Simulation summary

1. monoclinic LaY2Lu3O9 [Cm, monoclinic], neutral interstitial La, 30-atom supercell, referenced to the pure elements: PET-OMat-S+D3(BJ) (machine-learned potential) formation energy E_f 6.49 eV
2. monoclinic Y2LuScO6 [P2_1/c, monoclinic], (001) face, film 8.6 angstroms in thickness: PBEsol IP 5.52 eV
3. rhombohedral Zr6RuIn [R-3, rhombohedral], (10-10) face, film 9.3 angstroms in thickness: HSE06 WF 3.66 eV
4. cubic Ca4Rh3H12 [Im-3m, cubic]: rMS-RPBEl electronic density of states near the Fermi level (within about 0.4 eV) 0.140 states/eV per atom
5. Sc8Si4Te3Se [R-3m]: r2SCAN density 4.294 g cm⁻³, avg. NN distance r_NN 2.767 Å, lattice parameter along the a axis 7.923 Å, cell parameter along the c axis 19.92 Å, mean interatomic distance between tellurium and its 6 nearest neighbouring atoms 2.958 Å, mean interatomic distance between selenium and its 6 nearest neighbouring atoms 2.902 Å
6. hexagonal Y2PtSi3 [P6/mmm, hexagonal], Hf dopant on an Y site (next to 12 Si), sublattice concentration 1/8: LDA electronic density of states near the Fermi level (within about 0.4 eV) 0.330 states/eV per atom
7. rhombohedral AlSnS2 [R-3m, rhombohedral], neutral S vacancy, 28-atom host supercell: r2SCAN electronic density of states near the Fermi level (within about 0.4 eV) 0.122 states/eV per atom
8. tetragonal YPd5Si [P4/mmm, tetragonal]: HSE06 electronic density of states near the Fermi level (within about 0.4 eV) 0.133 states/eV per atom